DFT results

cubic IrSn (Pm-3m) by DFT-HSE06 -> E_form 0.00 eV/atom
tetragonal La2FeIr4Sn3 (P-4m2) by DFT-PBEsol -> E_form -0.45 eV/atom